With rev-vdW-DF2, we obtain for Ru(PhEt)(chd) adsorbed on Ru(0001) precovered with 3.8 NH per nm² (1.59 nm² cell, PhEt: ethylbenzene, chd: 1,3-cyclohexadiene) a minimum bond length from adsorbed-species carbon to surface ruthenium of 2.21 Å, a longest C-C bond length in the adsorbate of 1.54 Å and a length of the longest Ru-C bond within the adsorbed species of 2.34 Å.